Formula & Symmetry & Functional & Result \\
\hline
K2Ni2USe4 & P-1 & r²SCAN & electric field gradient Vzz at K -1.16 ×10²¹ V/m²; EFG asymmetry parameter η at the K site 0.30; size of the K NMR quadrupolar coupling CQ 1.70 MHz; highest pure quadrupole resonance frequency of potassium 0.861 MHz; electric field gradient Vzz at Ni -5.35 ×10²¹ V/m²; EFG asymmetry parameter η at the Ni site 0.62 \\
MgAg2Zn3 & Fmmm & r²SCAN & electric field gradient Vzz at Mg 0.58 ×10²¹ V/m²; EFG asymmetry parameter η at the Mg site 0.42; size of the Mg NMR quadrupolar coupling CQ 2.77 MHz; highest pure quadrupole resonance frequency of magnesium 0.804 MHz \\